Q: What does PBE0@PBE give for Rb2SnO2 (P212121) (-0.5% biaxial strain in the (001) plane)?
A: The theoretical lowest direct bandgap is 3.805 eV.

Task: estimate the PBEsol0 result for orthorhombic Sr₂ZrPbO₆ (#38).
Answer: theoretical lowest direct bandgap 3.388 eV